Simulation summary

We ran LAK on r2SCAN geometries on an O atom (bonded to 2 In and 2 Zn; 2.75 Å from the defect) at interstitial H (charge -1; as H on metal; nearest metals Zn at 1.6 Å, Zn at 1.9 Å, In at 2.2 Å, Zn at 3.0 Å and In at 3.4 Å) in amorphous In-Zn-O with In:Zn = 1:2 (remark: such values missed their lab check; a learned potential made the glass; usually not the lowest form at this charge; the sign means little, as η is near 1) and found that its quadrupole coupling C_Q of ¹⁷O is -1.36 MHz.

When Hg_In in bixbyite In2O3 in Ia-3 (charge 0, spin 1/2, on the In site with 6 O at a mean 2.19 Å, about C2 symmetry, nucleus: In with 6 O at 2.12 to 2.23 Å, 2.23 Å from the atom with the most spin, mean of 2 alike) is calculated with HSE06 (remark: the isotropic part lacks core polarization), the principal ¹¹⁵In hyperfine value (smallest in size) is -61.3 MHz, the principal ¹¹⁵In hyperfine value (middle in size) is -61.8 MHz and the principal ¹¹⁵In hyperfine value (largest in size) is -63.4 MHz.

We ran r2SCAN+rVV10 on the reaction O-H* + SnCl4 → O-SnCl3* + HCl (first ligand exchange) on α-cristobalite SiO2(101) with 4.9 single silanols per nm² (1.63 nm² cell) and found that its highest occupied level of the slab (before the step, relative to vacuum) is -8.31 eV, its lowest unoccupied level of the slab (before the step, relative to vacuum) is -1.59 eV, its highest occupied level of the slab (after the step, with any gaseous product gone, relative to vacuum) is -7.89 eV and its lowest unoccupied level of the slab (after the step, with any gaseous product gone, relative to vacuum) is -3.84 eV.

When the Be_B–Si_B pair in h-BN (at the measured lattice, charge -1, spin 1/2, about C1 symmetry, nucleus: Be with 3 N at 1.54 to 1.58 Å, part of the defect, 2.51 Å from the atom with the most spin) is calculated with DD-PBE0 on HSE06 geometries (remark: this charge is never the stable one), the isotropic ⁹Be hyperfine coupling a is 0.35 MHz, the axial ⁹Be hyperfine coupling b (A∥ = a + 2b) is -0.43 MHz, the quadrupole coupling eQVzz/h of ⁹Be is 2.41 MHz and the net spin on the atom (in its Voronoi cell) is 0.004 electrons.

When solid Co(C10H16BN4)2 (C10H16BN4 has SMILES Cc1cc(C)n([BH2-]n2nc(C)cc2C)n1) (molecular solid, space group: P21/c, formula units per primitive cell: 4) is calculated with rev-vdW-DF2 (remark: this method missed its lab check on differences between like compounds; this functional's sublimation energies depend on the pseudopotentials), the static sublimation energy (no vibrations) is 174.6 kJ/mol, the sublimation enthalpy at 298 K (estimated as the static energy minus 2RT) is 169.7 kJ/mol, the energy to separate the crystal into unrelaxed molecules is 179.2 kJ/mol and the energy change of a free molecule on relaxing from its shape in the crystal is -4.6 kJ/mol.

When the elementary step HCN* → CN* + H* on the Al/Cu-terminated η2-CuAl(001) surface, with cell axes ordered b < c < a is calculated with rev-vdW-DF2 (remark: not checked against measurements), the reaction energy (each species adsorbed separately) is -0.13 eV.

We ran LAK on r2SCAN geometries on an O atom (bonded to 4 Zn; 3.46 Å from the defect) at interstitial H (charge -1; as a hydroxyl; nearest metals Zn at 2.6 Å, Zn at 2.6 Å, Zn at 2.6 Å, Ga at 2.7 Å and Zn at 2.7 Å) in amorphous In-Ga-Zn oxide (In:Ga:Zn = 1:3:6) (remark: such values missed their lab check; a learned potential made the glass; metals trap two of the electrons, and in HSE06 such forms are almost never as stable as charge +1; includes a lasting rearrangement of the glass; the sign means little, as η is near 1) and found that its quadrupole coupling C_Q of ¹⁷O is 2.12 MHz.

When perovskite PbTiO3 ((110) film at +2% biaxial strain, space group P1, pseudocubic axes a ≤ b) is calculated with r2SCAN+rVV10 (remark: not checked against measurements; the cell is polar, so this may be a frozen ferroelectric's response), the ionic polarization from formal charges is 58.8 μC/cm².

We ran LAK on r2SCAN geometries on an O atom (bonded to 2 Ga and 2 Zn; to 2 Ga and 1 Zn without the defect; 2.93 Å from the defect) at interstitial H (charge -1; as a hydroxyl; nearest metals Zn at 2.4 Å, Ga at 2.5 Å, Ga at 2.6 Å, Zn at 2.7 Å and Ga at 3.0 Å) in amorphous Ga-Zn oxide (Ga:Zn = 1:1) (remark: such values missed their lab check; a learned potential made the glass; metals trap two of the electrons; includes a lasting rearrangement of the glass) and found that its quadrupole coupling C_Q of ¹⁷O is 2.32 MHz.

We ran r²SCAN on O-substituted AlAs (F-43m, 3.12% O occupancy on the As site, 6.8×10²⁰ cm⁻³) (ordered doping, neutral 3m-symmetry centers, lattice parameters constrained to undoped r2SCAN values, excluding spin-orbit coupling) (remark: not checked against measurements) and found that its band velocity relative to the undoped band's (corrected for the array's band folding, conduction band, at the level that one electron per dopant would reach) is 0.86, its spectral weight kept by the unfolded band (conduction band, at the level that one electron per dopant would reach) is 70 %, its share of the band on O (conduction band, at the level that one electron per dopant would reach) is 1.7 % and its share of the band on the replaced atom before doping (conduction band, at the level that one electron per dopant would reach) is 1.3 %.

We ran HSE06 + one-dimensional multiphonon theory on Ge on Si's site next to Pt on Si's site in diamond cubic Si in Fd-3m (net spin 0 μB at charge +2 and 1 μB at charge +1) (remark: the pair isn't bound at some charges; such values missed their lab check badly, and real capture can be far faster) and found that its direct multiphonon capture cross-section at 300 K (hole capture at charge +1) is 2.7e-16 cm², its direct multiphonon capture cross-section at 150 K (hole capture at charge +1) is 1.3e-16 cm², its direct multiphonon capture cross-section at 450 K (hole capture at charge +1) is 3.3e-16 cm², its direct multiphonon capture coefficient at 300 K (hole capture at charge +1) is 4.1e-09 cm³/s and its activation energy of the capture cross-section near 300 K (hole capture at charge +1) is 0.02 eV.

When the etch step SF6(g) → F (on 3 Co) + SF5 (on 2 Co), where the SF5 is held only through its F, with no bond from its S to the surface (SF6 breaking its S-F bond) on clean Co(0001) (0.84 nm² slab cell) is calculated with RPBE//r2SCAN+rVV10 (remark: not checked against measurements), the adsorption energy before reaction (negative if bound) is 0.18 eV and the reaction energy (from the separated reactants to the product) is -1.62 eV.

We ran r2SCAN ΔSCF on F on O's site next to Y on Zr's site in HfZrO4 in Pc (polar orthorhombic phase, Hf and Zr in alternate (001) planes, charge 0, on the O site with 2 Zr at 2.04 to 2.16 Å and 1 Hf at 2.13 Å, atom: F with 1 Hf at 2.17 Å, 1 Y at 2.20 Å, 1 Zr at 2.26 Å and 6 O at 2.41 to 2.79 Å, part of the defect) (remark: such values missed their lab check, which had only other elements) and found that its core-level F 1s binding-energy shift (relative to F on O's site at charge +1) is -0.14 eV, its initial-state part of the F 1s shift (relative to F on O's site at charge +1) is -0.24 eV and its final-state (screening) part of the F 1s shift (relative to F on O's site at charge +1) is 0.10 eV.

When the reaction MoCp2Cl2* → MoCp2Cl* + Cl* on Mo(110) precovered with 24.0 B per nm² (1.75 nm² cell) is calculated with RPBE//rev-vdW-DF2 (remark: the search may have missed a lower arrangement of the layer), the activation barrier from the adsorbed reactant is 0.10 eV and the energy of the transition state relative to the gas-phase reactant is -0.56 eV.

When W(110) covered with a layer of atomic F (10.5 F/nm²) is calculated with BEEF-vdW on rescaled rev-vdW-DF2 geometries (remark: the same calculation in rev-vdW-DF2 missed its lab check on pure metals), the mean adsorption energy per F atom (F taken from gaseous HF minus ½ H2, negative if exothermic) is -1.18 eV.

We ran ωB97M-V/SMD//B3LYP-D4 on the second intermediate in the aqueous cleavage of the Si-O bond of SiF3-OAl(OH)2(H2O) (a cluster model of a silicate of Al) by H3PO4 (3 further explicit waters, etchant at 1 mol/L, associative path; at this point: adduct) and found that its Si-O Wiberg bond order (bond to the leaving group) is 0.51, its intrinsic atomic orbital charge on the central Si is 2.03 e and its intrinsic atomic orbital charge on the leaving O is -0.85 e.